First-principles data

diamond cubic Si (space group Fd-3m, no. 227), point defect Sc(i), net spin 0 μB at charge +3 and 1 μB at charge +2 by DD-r2SCAN (remark: such barriers missed their lab check, and real ones can be far lower) → height of the crossing point above the initial-state minimum in the configuration coordinate diagram, hole capture at q = +2 0.00 eV, ΔEb for h⁺ capture (Marcus), initial charge state +2 0.00 eV
Cl⁻ production by DEA to gas-phase HfFCl2 with HfFCl as the neutral fragment by B2GP-PLYP-D3(BJ)//ωB97X-D3(BJ) (remark: not checked against measurements) → 0 K thermochemical limit for the reaction 1.69 eV
P21/c monoclinic phase of ZrO2 with Al dopants on 12.5% of cation sites and Nb co-dopants on 12.5%, stress-free, one quasi-random Zr24Al4Nb4O64 cell by PBEsol → average low-frequency dielectric constant at constant strain 21.8, minimum principal static dielectric constant (clamped, constant strain) 18.0, middle principal static relative permittivity at fixed strain 22.8, highest principal static k value at fixed strain 24.7
a-SiO2 slab with 4.1 surface OH per nm², reaction O-H* + SiMe3(OMe) → O-SiMe3* + MeOH (SiMe3(OMe) = methoxytrimethylsilane), 1.45 nm² cell by r2SCAN+rVV10 (remark: not checked against measurements; one patch of a glass that a learned potential made; the slab has a lower form) → ΔEr for forming the adsorbed products from the non-interacting reactants -0.86 eV, reaction energy to the fully separated products, referenced to the separated reactants -0.39 eV, energy cost of desorbing the volatile by-product 0.47 eV
Ruddlesden-Popper Sr4Ti3O10 supercell (2 f.u.) in which Hf replaces 1 of the Ti atoms, stress-free, space group C2/m, the ideal Ruddlesden-Popper cell's axes a ≤ b, single domain at 0 K and fixed strain by r2SCAN+rVV10 with PBEsol's Born charges and ε∞ (remark: this method missed its lab check) → effective k value along a over ±1 MV/cm 112, a-axis polarisation induced by a field of 1 MV/cm 9.86 μC cm⁻², stored energy density ∫E dP from 0 to 1 MV/cm along a 4.22 J/cm³
Cl adsorbed on clean Al(111), coverage 14.5 nm⁻², reaction 1/2 Cl2(g) → Cl(surface), 0.83 nm² cell by rev-vdW-DF2//r2SCAN+rVV10 (remark: r2SCAN+rVV10 missed its lab check; a rebuilt layer, which a real surface needn't reach) → coverage-averaged reaction energy, 0 → this coverage -2.18 eV, avg. reaction energy, initial coverage 10.9 nm⁻², final coverage as stated -2.11 eV
alpha-Al2O3 (0001) after chlorination, with 5.1 singly coordinated Cl and 5.1 bridging OH per nm², etch step *AlCl + HCl(g) → *AlCl-Cl + H (on 1 Cl) (HCl splitting its H-Cl bond), 1.37 nm² cell by r2SCAN+rVV10 (remark: not checked against measurements) → adsorption energy E_ads before reaction (negative = exothermic) -0.17 eV, energy of the same dissociation (from the separated reactants to its lowest product found, which may be bonded otherwise than in the equation) -0.18 eV
bare monoclinic HfO2(-111), intact adsorbed B2H6, coverage 0.76 per nm² by r2SCAN on r2SCAN+rVV10 geometries (remark: at best metastable, as a reacted form is lower) → change in vacuum level on adsorption (after minus before) -0.26 eV
borophosphosilicate glass (BPSG) with 3 B and 2 P atoms per 14 Si atoms (Si28B6P4O75 cell), one CO2 molecule, at one cell's bottleneck, in a ring of 8 Si, 1 B, 2 P and 11 O atoms, centred 1.85 Å from the nearest atom of the undisturbed glass, closest contact C to O 2.52 Å by transition-state theory on r2SCAN+rVV10 (remark: not checked against measurements; the glass is a bond-switching model; may hold only below about 10^4 Pa; uncertain by an order of magnitude or more; a real film may be far more permeable) → common logarithm of that cell's permeation coefficient in mol/(m s Pa) for a dilute gas at 25 °C -21.7
beta-Ga2O3 (space group C2/m, no. 12), point defect V(Ga), charge +2, spin 3/2, on the Ga site with 4 O at a mean 1.84 Å, about C1 symmetry, nucleus: Ga with 6 O at 1.85 to 2.22 Å, part of the defect, 3.5 Å from the atom with the most spin by r2SCAN on HSE06 geometries (remark: a lower, rearranged state exists; the state is in doubt; the ground state is unsure; the isotropic part lacks core polarization; in a test radical the isotropic part was over 25% off the all-electron value) → ⁶⁹Ga isotropic hyperfine coupling -35.3 MHz, dipolar hyperfine coupling T(⁶⁹Ga) (A∥ = A_iso + 2T) -0.57 MHz
zinc blende BN, point defect As(B), charge +1, 1 unpaired electron, no free-carrier scattering by PBEsol (partly with r2SCAN force constants) + T-matrix and Boltzmann transport (remark: the same calculation in r2SCAN missed its lab check on dopants that give free carriers; the defect's scattering is probably a little low; leaves out scattering by the defect's spin or reorientation; from a small supercell, whose images affect the defect strongly) → κ_lat(300 K) at a defect concentration of 1×10¹⁷ cm⁻³ 863 W/m-K, phonon thermal conductivity at 300 K and a defect density of 1 × 10¹⁸ cm⁻³ 824 W/m-K, κph (T = 300 K, n_def = 1 × 10¹⁹ cm⁻³) 651 W/m-K, κph (T = 300 K, N_def = 1 × 10²⁰ cm⁻³) 312 W/m-K, lattice thermal conductivity (LTC) with 1 × 10^21 defects/cm^3 at T = 300 K 93.4 W/m-K
Ti(0001) at a terrace loading of 0.8 F/nm², etch step *TiF + *F → TiF2(g) (the Ti is an adatom, and takes F from the terrace), 1.19 nm² cell by rev-vdW-DF2//r2SCAN+rVV10 (remark: not checked against measurements; a higher saddle may lie on the way; its electronic state is in doubt; r2SCAN+rVV10's magnetism here may be an artefact) → activation energy barrier 0.67 eV, transition-state energy relative to the adsorbed products 0.13 eV
halite-structured Al0.67Sc0.33N with a cation-site Ca occupancy of 18.8% and compensating nitrogen vacancies making up 6.25% of the N sublattice, stress-free, one quasi-random Al23Sc16Ca9N45 cell by LDA (remark: not checked against measurements) → a-axis lattice constant 4.391 Å
H-elimination step cyclo[CCH(O)CH2CH2CCHCH2CH2]* → cyclo[CCH(O)CH2CH2CCHCH2CH]* + H* on an Ru(0001) slab by optB88-vdW//rev-vdW-DF2 (remark: not checked against measurements) → energy of reaction with all species adsorbed separately -0.25 eV
isolated Al⁰–Cr⁰ atom pair, lowest electronic state found, classical scattering by the repulsive part of the potential, Al striking Cr at rest, by laboratory energy by scalar-relativistic r2SCAN (remark: not checked against measurements) → nuclear stopping cross section per target atom at a projectile energy of 152 eV 208 eV Å², nuclear stopping cross section per target atom at a projectile energy of 456 eV 357 eV Å², nuclear stopping cross section per target atom at a projectile energy of 1519 eV 534 eV Å², nuclear stopping cross section per target atom at a projectile energy of 4557 eV 724 eV Å²
gas-phase ion-pair formation e⁻ + Ti(iPr)(OMe)3 → Ti(OMe)3⁺ + iPr⁻ + e⁻ by B2GP-PLYP-D3(BJ)//ωB97X-D3(BJ) (remark: not checked against measurements) → 0 K thermochemical limit for the reaction 8.99 eV
tantalum nickel germanide (TaNiGe) (space group Pnma, no. 62), r2SCAN structure, axes b < a < c by LAK + Boltzmann transport with a constant relaxation time (remark: the same calculation in r2SCAN missed its lab check on Hall coefficients for a constant mean free path; a component's sign depends on the scattering that is assumed) → ordinary RH (B ∥ a, B → 0, 295 K) 2.79 ×10⁻¹⁰ m³/C, ordinary RH (B ∥ b, B → 0, 295 K) 2.11 ×10⁻¹⁰ m³/C, ordinary part of the weak-field Hall coefficient at 295 K for H//c (RH < 0 if electron-like) -0.116 ×10⁻¹⁰ m³/C, low-field ordinary Hall constant at 295 K, averaged over field directions (positive if hole-like) 1.60 ×10⁻¹⁰ m³/C
Cl-covered Si(001)-2×1, reaction SiH4(g) + Cl* → H* + SiH3Cl(g) (exchange with a surface group; the two bonds swap partners) at a surface Ge atom next to Si, 2.36 nm² cell by ωB97M-V//r2SCAN+rVV10 (remark: not checked against measurements; other bonds change too) → reaction energy with both reactants and products at infinite separation -0.27 eV, reaction energy to the adsorbed product state, referenced to the separated reactants, before desorption -0.33 eV
dissociation of IrOCl into IrO and Cl in the gas phase by CCSD(T)//ωB97X-D3(BJ) (remark: not checked against measurements; some of this molecule's thresholds have a large triples correction; spin-contaminated; a ground state's spin is unsure) → BDE at 0 K 4.32 eV
anatase (TiO2), Al(Ti)-N(O), in its lowest form at each charge by DD-r2SCAN (remark: not checked against measurements) → charge-state +4 relaxation volume, Fermi level pinned to the valence band edge 15.9 Å^3, charge-state +4 relaxation volume, Fermi level pinned to the conduction band edge 15.0 Å^3, dΔE_f/dε for (001) in-plane biaxial strain (positive in tension), q = +4, εF = 0 at the VBM -94 meV/%, lowest slope of formation energy vs. tensile strain among defect orientations, uniaxial stress along [100], charge +4, Fermi level at the valence band maximum -95 meV/%, upper limit over orientations of the formation energy vs. tensile strain slope, uniaxial stress along [100], charge +4, Fermi energy at the valence band edge 20 meV/%
low-density non-crystalline InGaZnO4 (mass density 4.75 g/cm³), O atom (bonded to 1 Ga and 3 Zn; 2.98 Å from the defect) at an O vacancy (charge 0; the missing O was bonded to 1 In, 1 Ga and 1 Zn; nearest metals In at 1.5 Å, Zn at 1.7 Å, Ga at 2.7 Å, Zn at 2.9 Å and Zn at 3.5 Å) by r2SCAN (remark: such values missed their lab check; a learned potential made the glass; includes a lasting rearrangement of the glass) → ¹⁷O quadrupole coupling constant (C_Q) 2.46 MHz, asymmetry parameter of the nuclear quadrupole interaction 0.52
P21/c monoclinic phase of ZrO2 with La dopants on 6.25% of cation sites and Ta co-dopants on 6.25%, clamped to the polar phase's (001) plane at +2% biaxial strain, in its own lowest orientation, one quasi-random Zr28La2Ta2O64 cell by r2SCAN+rVV10 → cell volume normalised by the number of cation sites 35.88 Å^3, mean in-plane stress (tensile positive) 0.2 GPa
dication [Bi(NH3)(OH)(H2O)5]²⁺ in water, distorted pentagonal bipyramidal, singlet by B3LYP-D4/C-PCM with no outer waters → bismuth–ammonia bond length 2.429 Å, bond distance between bismuth and the hydroxyl oxygen 2.127 Å, shortest Bi–Ow bond distance 2.489 Å, d_max(Bi–OH2) 2.922 Å
an O vacancy near the interface of SiO2 on relaxed Si0.25Ge0.75(001), 0.1 Å into the Si0.25Ge0.75 from interface 1, total charge 0, reaction: Si-Si + H2O → Si-OH + H-Si by r2SCAN+rVV10 (remark: one path at one site in one model; not checked against measurements) → EIS relative to neutral site + H2O(g) -0.32 eV, relative energy of the transition state (zero: separated neutral site and H2O gas molecule) 1.75 eV, formation energy of the final state from the neutral site and gas-phase H2O -0.03 eV